At the HSE06-D3(BJ)//r2SCAN+rVV10 level, the ligand transfer F* + SiCl2(CH3)2 → Cl* + SiFCl(CH3)2, which hands Cl to a top Pb atom (originally bonded to 7 F) on (111) crystal plane of beta-phase PbF2, as a surface (1.35 nm² surface cell) (remark: not checked against measurements) shows an E(most strongly bound state found) − E(separated reactants) of -1.40 eV.
According to HSE06 on r2SCAN geometries, an O atom (bonded to 2 In and 1 Ga at 1.85 to 2.09 Å) in amorphous oxide of In and Ga in the atomic ratio 1:1 (defect-free quenched configuration #8) (remark: such values missed their lab check; a learned potential made the glass) has a ¹⁷O C_Q of 5.26 MHz.